Calculations on Rb2BeZnP2 (Pmma) with DFT (r2SCAN) yield a density ρ of 3.50 g/cc, a signed distance to the hull of all other phases (positive above) of 55 meV/atom and an E_coh of 2.77 eV/atom.
Calculations on a (0001)-oriented Ti9Ta3Pd2Au14C8 surface (P-3m1) (slab: large) with BEEF-vdW, on RPBE's structures yield a H adsorption energy (BEEF-vdW) of 0.05 eV, a ΔE_OH* (BEEF-vdW) of 0.59 eV and a ΔE_H* − ΔE_OH* (BEEF-vdW) of -0.54 eV.